DFT results

According to r²SCAN, carborundum (SiC) (space group #216) (stretched equally in all directions within (100), thickness unconstrained) has a distance between the Si-C neighbours that the load stretches most (at 10% biaxial strain) of 1.973 Å, a distance between the Si-C neighbours that the load stretches most (at 12% biaxial strain) of 1.991 Å, a distance between the Si-C neighbours that the load stretches most (at 14% biaxial strain) of 2.010 Å, a distance between the Si-C neighbours that the load stretches most (at 16% biaxial strain) of 2.030 Å, a distance between the Si-C neighbours that the load stretches most (at 18% biaxial strain) of 2.051 Å and a distance between the Si-C neighbours that the load stretches most (at 20% biaxial strain) of 2.070 Å.